DFT results

nickel disilicide (NiSi$_2$) in Fm$\bar{3}$m, vacancy-mediated Ru diffusion, substitutional on the Ni site, paired with V_Ni by DFT-r2SCAN (remark: not checked against measurements) => E$_b$(solute–vacancy), with E$_b$ > 0 for attraction 0.03 eV
bare Ir(111), band of the scissor of CH2 bonded to C and Ir (mixed with the antisymmetric deformation of CH3 bonded to C; one mode per cell) at the reacting site before the step Et* + H* → C2H6 (earlier: C2H6 dissociates at a bond to H), 1.0 nm² cell by DFT-PBEsol (remark: such values missed their lab check in r2SCAN+rVV10) => harmonic vibrational wavenumber ν̃ 1363 1/cm
gas-phase dissociative ionization e⁻ + W(C2Me2)(CO)5 → W(C2Me2)(CO)4⁺ + CO + 2 e⁻, C2Me2: 2-butyne by ωB97M-V//ωB97X-D3(BJ) (remark: not checked against measurements; far from the other functionals) => thermochemical threshold at 0 K 7.84 eV
amorphous In-Ga-O with In:Ga = 1:5, Ga atom (bonded to 5 O; 3.96 Å from the defect) at an O vacancy with one H 2.9 Å away (charge -1; as H on metal; the missing O was bonded to 4 Ga; the metals nearest to the vacant site are Ga at 1.4 Å, Ga at 1.5 Å, Ga at 2.4 Å, Ga at 3.5 Å and Ga at 3.8 Å) by LAK on r2SCAN geometries (remark: such values missed their lab check; a learned potential made the glass; metals trap two of the electrons, and in HSE06 such forms are almost never as stable as charge +1) => C_Q(⁷¹Ga) -29.4 MHz
alpha-germanium, complex of N at a substitutional site and Si at a substitutional site, at the measured lattice, charge -1, Cs symmetry, local vibrational mode: the highest of 5, shared by the defect's N and Si by DFT-r2SCAN => Δω$_{harm}$ (²⁸Si→³⁰Si at defect Si) -5.6 1/cm, Δω$_{harm}$ (¹⁴N → ¹⁵N at the defect N) -17.7 1/cm
a-In–Ga–Zn–O with cation ratio In:Ga:Zn = 5:1:6, In atom (bonded to 5 O; 2.85 Å from the defect) at interstitial H (charge +1; as a hydroxyl; nearest metals Ga at 2.6 Å, In at 2.7 Å, In at 2.8 Å, In at 2.9 Å and Zn at 3.3 Å) by LAK on r2SCAN geometries (remark: such values missed their lab check, which had only other elements; a learned potential made the glass) => ¹¹⁵In quadrupolar coupling constant C_Q 125 MHz
interstitial oxygen near the interface between amorphous HfO$_2$ and the underlying amorphous In$_3$GaZn$_2$O$_8$, depth 1.0 Å in a-HfO$_2$ from interface 1, q = +2: 2 Hf, 1 O and 1 Zn neighbours, q = -2: 1 Hf, 1 In and 1 Zn neighbours by TASK (remark: one site in one model; a metastable level in HSE06; the same calculation in HSE06 missed its lab check) => (0/-1) charge transition level above the a-In$_3$GaZn$_2$O$_8$ VBM 0.65 eV
titanium(III) nitride (TiN) in Fm$\bar{3}$m, solute Cd atoms, chemical potentials bounded by the elemental phases or spontaneous vacancy formation, competing compounds not considered by DFT-r2SCAN (remark: not checked against measurements) => equilibrium activation energy for diffusion by the interstitial mechanism, relative to its most stable site (Ti-rich limit) 9.65 eV, equilibrium activation energy for diffusion by the interstitial mechanism, relative to its most stable site (N-rich limit) 11.86 eV
2H-WSe2 (P63/mmc) with Cl on 1% of the Se sites (3.2×10²⁰ cm⁻³), bulk layered crystal, periodic array of neutral dopants, at the undoped r2SCAN+rVV10 lattice, no spin-orbit coupling by r2SCAN on r2SCAN+rVV10 geometries (remark: not checked against measurements) => conduction valley energy at k = K + 0.25(H − K) relative to the CBM in the undoped host 0.255 eV, shift on doping of the conduction valley located 0.25 of the way from K to H relative to the conduction band minimum 0.011 eV, depth of the valence valley at K below the valence band edge in the undoped host 0.225 eV, Δ depth of the K valence valley below the valence band edge, doped vs. undoped -0.004 eV
a-In–Ga–Zn–O with cation ratio In:Ga:Zn = 5:1:3, H on metal at interstitial H (charge -1) by LAK on r2SCAN geometries (remark: such values missed their lab check, which had only other elements; a learned potential made the glass; some sites include a lasting rearrangement of the glass; most sites probably have a lower form) => ²H C_Q magnitude (mean of 24 sites) 0.054 MHz, ²H nuclear quadrupole coupling constant C_Q (absolute value, minimum over 24 sites) 0.023 MHz, maximum magnitude of the ²H quadrupolar coupling constant C_Q over 24 sites 0.098 MHz, SD (1σ) of abs(C_Q) for ²H over 24 sites 0.021 MHz, mean ²H abs(C_Q), 8 sites bonded to 2 In 0.054 MHz, mean abs(C_Q) of ²H over 8 sites coordinated by 1 In and 1 Zn 0.057 MHz
elementary step RhCl(PF3)2* + Al* → Rh(PF3)2* + AlCl* on Rh(211) by RPBE//rev-vdW-DF2 (remark: a bond is so stretched that an adsorbate may be little more than its pieces; the barrier may be far too high, as the path may not begin at the reactant's lowest pose; the path may not begin at the reactant's pose; further bonds break past the saddle) => transition-state energy relative to the separately adsorbed reactants 0.73 eV
elemental ruthenium (Ru) in P6$_3$/mmc, (0001) cleavage through a layer of substitutional Hf on Ru sites, 3.95 Hf atoms/nm² (1 per 4 primitive surface cells), charge-neutral supercell, cleaved between atomic layers 2.13 Å apart, Hf on the relaxed cleavage surface by DFT-r2SCAN => work function (of the face with Hf) 4.62 eV
a-In–Ga–Zn–O with cation ratio In:Ga:Zn = 1:2:1, O atom (bonded to 2 In and 2 Zn; 3.08 Å from the defect) at an O vacancy (charge +2; the missing O was bonded to 1 In, 1 Ga and 1 Zn; nearest metals Ga at 1.9 Å, Zn at 2.1 Å, In at 3.0 Å, In at 3.1 Å and In at 3.4 Å) by DFT-r2SCAN (remark: such values missed their lab check; a learned potential made the glass; the structure isn't a minimum in HSE06; includes a lasting rearrangement of the glass; the sign means little, as η is near 1) => electric quadrupole coupling constant C_Q of the O-17 nucleus -1.57 MHz, quadrupolar asymmetry parameter η$_Q$ 0.97
4H-carborundum, complex of a Cl atom occupying a C lattice site and a Mg atom occupying a Si lattice site, 4H polytype, charge 0, spin 1/2, on the hexagonal site of C and the quasi-cubic site of Si, about C1 symmetry, nucleus: Si with 3 C at 1.83 Å, 1 Cl at 2.47 Å and 3 Si at 2.61 to 2.64 Å, with the most spin by DD-PBE0 on HSE06 geometries => spin density integrated over the atom's Voronoi cell 0.311 electrons
wet-etch step in which aqueous H$_2$O$_2$ breaks the Zr-O bond of the ZrO$_2$ cluster model ZrF$_3$-OZr(OH)$_3$ while keeping its own O-O bond, with 3 extra explicit water molecules and 1 M etchant, route where the new group first attaches to the metal by ωB97M-V/SMD//B3LYP-D4 (remark: this method missed its lab check; includes the metal's uptake of water; the metal may hold too few waters; forms with a further bridge, which can be much lower, were left out) => E$_{elec}$ rel. to isolated reactants (TS4, Zr-O breaking) -142.8 kJ mol⁻¹
amorphous Ga-Zn oxide (Ga:Zn = 1:1), O atom (bonded to 1 Ga and 3 Zn; 2.90 Å from the defect) at interstitial H (charge -1; as a hydroxyl; nearest metals Ga at 2.4 Å, Zn at 2.5 Å, Zn at 2.5 Å, Ga at 2.8 Å and Ga at 3.0 Å) by LAK on r2SCAN geometries (remark: such values missed their lab check; a learned potential made the glass; metals trap two of the electrons; the sign means little, as η is near 1) => electric quadrupole coupling constant C_Q of the O-17 nucleus -2.20 MHz
a-In–Ga–Zn–O with cation ratio In:Ga:Zn = 10:1:1, O atom (bonded to 3 In; 2.57 Å from the defect) at an O vacancy holding one H (charge +1; as H on metal; the missing O was bonded to 3 In and 1 Zn; nearest metals In at 2.2 Å, In at 2.3 Å, Zn at 2.7 Å, In at 2.7 Å and Zn at 3.6 Å) by HSE06 on r2SCAN geometries (remark: such values missed their lab check; a learned potential made the glass) => electric quadrupole coupling constant C_Q of the O-17 nucleus 4.45 MHz
gas-phase abstraction Pt(MeCp)(CH3)3 + CF3 → Pt(MeCp)(CH2)(CH3)2 + CHF3 by ωB97X-D3(BJ) => ΔS of reaction at 1 bar and 298 K 0.0 J/(mol K), ΔZPE_rxn -2.1 kJ mol⁻¹
initially bare W(110), after adsorbing 3.5 Br per nm², 0.85 nm² cell by r2SCAN+rVV10 (remark: from a provisional projection) => initial-state average ICOHP of the back bonds to W left unbroken, for surface W that gains 1 added Br neighbors -2.60 eV, mean ICOHP per intact W–W back bond in the modified surface, surface W carrying 1 added Br -2.50 eV
an O vacancy near the interface of Al-doped HfO2/SiO2 on Si(001), 0.8 Å into the amorphous SiO2 from interface 2, the first interface of SiO2 with HfO2, total charge 0, reaction: Si-Si + a free H atom → Si• + H-Si, or a bridge of H by RPBE (remark: one path at one site in one model; may include a change elsewhere in the stack; the start is hardly a minimum; not checked against measurements) => activation energy of the forward reaction 0.06 eV, ΔE$_{rxn}$ -0.73 eV
SnO$_2$ (amorphous), one N2 molecule, energetically preferred site in one glass model, centered 1.36 Å from the nearest atom of the unperturbed network, closest approach N–O at 2.38 Å by r2SCAN+rVV10 (remark: not checked against measurements; a learned potential made the glass; bonds of the glass change; for the intact gas, which may also react with the glass) => incorporation energy E$_{inc}$ (free-gas reference, negative means bound) 1.52 eV, ZPE correction to E$_{sol}$ 0.07 eV
a-Ga$_2$O$_3$, O atom (of a hydroxyl; neighbours Ga at 1.88 Å (which has 4 O), Ga at 1.96 Å (6 O); H at 0.978 Å; 0.98 Å from the defect) at interstitial H (charge +1; as a hydroxyl; nearest metals Ga at 2.4 Å, Ga at 2.5 Å, Ga at 2.5 Å, Ga at 2.6 Å and Ga at 3.0 Å) by DFT-r2SCAN (remark: such values missed their lab check; a learned potential made the glass; the sign means little, as η is near 1) => electric quadrupole coupling constant C_Q of the O-17 nucleus 6.33 MHz, quadrupolar asymmetry parameter η$_Q$ 0.81
α-cristobalite SiO2(101) with 4.9 single silanols per nm², loss peak (mostly the B-O stretch of O bonded to B and Si) in the infrared difference spectrum (after less before, reacting groups only, field normal to the surface, 20 cm-1 line width) of the step B-O-H* + HfCl4 → B-O-HfCl3* + HCl (earlier: BCl3 binds at O-H and loses Cl as HCl, then H2O replaces the grafted group's Cl with OH, releasing HCl (twice)), 1.6 nm² cell by r2SCAN+rVV10 (remark: not checked against measurements; the product may have lower forms) => decrease in IR intensity per cell (single-line equivalent, matched by peak height) 240 km/mol
gas-phase dissociative ionization e⁻ + BH(NMe2)2 → BH(NMe2) + NMe2⁺ (rearranged) + 2 e⁻ by PBE0-D3(BJ)//ωB97X-D3(BJ) (remark: not checked against measurements) => thermochemical threshold at 0 K 10.52 eV
[Cr(C$_2$H$_4$NO$_2$)(OH)(H$_2$O)$_3$]+ in aqueous media, octahedral, quartet, ligand bound by 1 amine N and 1 carboxyl O; ligand, in any protonation state: glycinate by ωB97M-V/SMD//B3LYP-D4 with no outer waters => net atomic charge of chromium from intrinsic atomic orbitals 1.52 e, intrinsic-atomic-orbital partial charge of the glycinate ligand -0.47 e, partial charge on the hydroxide ligand from intrinsic atomic orbital analysis -0.59 e, ⟨q$_{IAO}$⟩ of the H₂O ligands 0.18 e, most positive H atomic charge (IAO) 0.445 e, atomic spin population of chromium 2.92
zincite (zinc monoxide), complex of a Cu atom occupying a Zn lattice site and a Si atom occupying a Zn lattice site, ground-state structure at each charge state q by HSEsol (remark: not checked against measurements) => relaxation volume of the defect with charge +1, electron chemical potential at the VBM 0.2 Å3, relaxation volume ΔV$_{rel}$ of the +1 charge state, Fermi energy at the conduction band edge 2.5 Å3, ∂E^f/∂ε$_{biax}$, (001) plane, tensile ε > 0, q = +1, E$_F$ = VBM -14 meV/%, lowest slope of formation energy vs. tensile strain among defect orientations, uniaxial stress along [100], charge +1, Fermi level at the valence band maximum -25 meV/%, strain coefficient of the formation energy (tension positive) for uniaxial loading along [100] with free lateral relaxation, most positive over orientations, charge +1, Fermi level at E$_V$ 10 meV/%
2H-aluminium nitride, Pt atom occupying an Al lattice site, charge +2, spin 1/2, about Cs symmetry, nucleus: Pt with 4 N at 1.97 to 2.03 Å, part of the defect and with the most spin by DD-PBE0 on HSE06 geometries (remark: transition-metal guests' couplings missed their lab check; much of the isotropic part may be the PAW potential's error; the orbital term is left out, and may be large) => average of the three principal values of the ¹⁹⁵Pt hyperfine tensor -852 MHz
bare molybdenum (110) substrate, band of the symmetric Mo-C stretch of C bonded to three Mo, O and Ru (mixed with the antisymmetric Ru-C stretch of C bonded to three Mo, O and Ru; the lower in wavenumber of 2 such; one mode per cell) at the reacting site after the step Ru(dmbd)(CO)3 → Ru(dmbd)(CO)2* + CO* (dmbd = 2,3-dimethylbutadiene), computational cell 1.1 nm² in area by r2SCAN+rVV10 (remark: not checked against measurements; the product may have lower forms) => IR intensity per cell from the dynamic dipole normal to the surface 1.9 km/mol
gaseous Sc(allyl)3, name: tris(allyl)scandium by ωB97M-V without VV10//ωB97X-D3(BJ) (remark: not checked against measurements) => isotropic static electronic polarizability 21.7 Å3
amorphous In-Ga-O with In:Ga = 1:1, Ga atom (bonded to 5 O; 3.24 Å from the defect) at an O vacancy holding one H (charge -1; as H on metal; the missing O was bonded to 1 In and 2 Ga; nearest metals Ga at 1.7 Å, In at 2.0 Å, Ga at 3.0 Å, Ga at 3.5 Å and Ga at 3.5 Å) by LAK on r2SCAN geometries (remark: such values missed their lab check; a learned potential made the glass; it may ionize in a larger cell; metals trap two of the electrons, and in HSE06 such forms are almost never as stable as charge +1; includes a lasting rearrangement of the glass) => C_Q(⁷¹Ga) 16.7 MHz
post-reaction complex for the gas-phase ligand metathesis NbI$_5$ + Al(C$_2$H$_5$)$_3$ → Nb(C$_2$H$_5$)I$_4$ + Al(C$_2$H$_5$)$_2$I, singlet spin state by PBE0-D3(BJ)//ωB97X-D3(BJ) (remark: not checked against measurements) => H(298 K) − ΣH(free reactants, 298 K) -121.0 kJ mol⁻¹
monoclinic zirconium(IV) oxide, complex of an Al atom occupying a Zr lattice site and the F interstitial, charge -1, spin 1/2, about C1 symmetry, nucleus: F with 3 Zr at 2.15 to 2.64 Å and 3 O at 2.40 to 2.44 Å, part of the defect, 2.4 Å from the atom with the most spin by DFT-HSE06 (remark: this charge is never the stable one) => spin density integrated over the atom's Voronoi cell 0.000 electrons, l = 1 component of the spin population in the atom's PAW sphere 0.001 electrons